DFT results

DFT-PBE run on MgHgS2(110) (space group #123), 10.9 Å thick finished: surface energy σ = 0.22 J/m²
vdW-DF-cx run on δ′-Ti2N (space group I41/amd), (110) surface, 4.4 Å film (remark: doubtful: it includes the strain energy of another functional's geometry) finished: surface energy σ = 3.07 J/m²
PET-MAD-S 1.6 (machine-learned potential) run on SnSiO4(010) (space group #65), 6.5 Å thick finished: surface energy σ = 1.17 J/m²
DFT-r2SCAN run on GaAl3As4 (space group P-3m1), (11-20) surface, 3.7 Å film (remark: doubtful: it includes the strain energy of another functional's geometry) finished: surface energy σ = 0.21 J/m²